Simulation summary

* hydrogenated amorphous silicon carbide (SiC:H) with 42% H (modelled as Si40C44H60), reaction Si-CH3 + HBr → Si-Br + CH4 of one molecule with one Si-CH3 bond, at one 1.86 Å bond picked as typical, with the attacked Si bonded to 4 C, and the leaving C to 3 H and 1 Si at angles of 107°, 113° and 114° to the bond: PBE0-D3(BJ) on r²SCAN+rVV10 geometries (remark: the same calculation in r2SCAN+rVV10 missed its lab check on reaction energies; the glass is a bond-switching model) reaction energy (from the free gas and the empty glass, with the by-product removed to the gas, negative if favourable) -1.22 eV
* HI(ads) → H(ads) + I(ads) on the Mo/Si-terminated (110) surface of the tetragonal phase of MoSi2: r²SCAN+rVV10//rev-vdW-DF2 (remark: not checked against measurements) reaction energy (each species adsorbed separately) -1.22 eV
* reaction Co(CH2CHCH2)(CO)3* + O* → Co(CO)3* + CH2CHCH2O* on the Co(0001) surface: rev-vdW-DF2 (remark: this method puts whole depositions too far uphill; a ligand is bound by another atom than usual) reaction energy (each species adsorbed separately) 0.25 eV
* bond-breaking step N2O* → NO* + nitrogen adatom on ruthenium (0001) with a preadsorbed PF3 density of 2.9 nm⁻², in-plane cell area 1.02 nm²: optB88-vdW//rev-vdW-DF2 (remark: not checked against measurements) reaction energy (each species adsorbed separately) -2.11 eV